Computed values

formula & case & functional & remark & mean bond length of O bound to 2 cations (at the surface) [Å] & mean Bader charge of O bound to 2 cations (at the surface) [e] & mean bond length of O bound to 3 cations (at the surface) [Å] & mean Bader charge of O bound to 3 cations (at the surface) [e] & mean bond length of O bound to 4 cations (at the surface) [Å] & mean Bader charge of O bound to 4 cations (at the surface) [e] \\
\hline
a free-standing (-111) film of 2 cation layers cut from monoclinic (P21/c) HfO2 & in-plane lattice relaxed, with areas as cut, bare & r2SCAN+rVV10 & not checked against measurements & 1.96 & -1.21 & 2.11 & -1.33 & 2.16 & -1.34 \\